Within SevenNet-0 (machine-learned potential), LaLuAl<sub>2</sub>O<sub>6</sub> [Imm2, #44] is found to have a heat of formation of -3.33 eV/atom.
As measured, SiC (β, cubic, F-43m) has a formation enthalpy of -65.3 kJ/mol (298 K). Within PBEsol, silicon carbide (SiC) [P3m1, #156] is found to have a heat of formation of 0.47 eV/atom.
Within r²SCAN+D3(BJ), SnSSe [P3m1, #156] (remark: doubtful: it includes the strain energy of another functional's geometry) is found to have a heat of formation of -0.51 eV/atom.
PtCuAl<sub>4</sub> [P4/mmm, #123] was studied in PBE, where its heat of formation equals -0.33 eV/atom.
NiCu<sub>3</sub>Al<sub>4</sub> [Pmmm, #47] was studied in PET-OMat-S (machine-learned potential), where its heat of formation equals -0.31 eV/atom.
InGaPAs [P3m1, #156] was studied in PBE, where its heat of formation equals -0.24 eV/atom.
sodium lanthanum titanate (NaLaTi<sub>2</sub>O<sub>6</sub>) [I-42m, #121] was studied in PBE, where its heat of formation equals -3.03 eV/atom.
Mg<sub>2</sub>Zn<sub>2</sub>S<sub>3</sub>Se [P3m1, #156] was studied in PBE+D3(BJ) (remark: doubtful: it includes the strain energy of another functional's geometry), where its heat of formation equals -1.09 eV/atom.
Within PET-MAD-S 1.6+D3(BJ) (machine-learned potential), Al<sub>4</sub>Se<sub>3</sub>S [P3m1, #156] is found to have a heat of formation of -0.86 eV/atom.
Mg<sub>2</sub>CdZnO<sub>4</sub> [C2, #5] was studied in MACE-MPA-0 (machine-learned potential), where its heat of formation equals -2.02 eV/atom.
Ge<sub>2</sub>O<sub>3</sub> [P2<sub>1</sub>/c, #14] was studied in MACE-MPA-0 (machine-learned potential), where its heat of formation equals -1.49 eV/atom.
FeCoB<sub>2</sub> [Pmc2<sub>1</sub>, #26] was studied in PBE, where its heat of formation equals -0.37 eV/atom.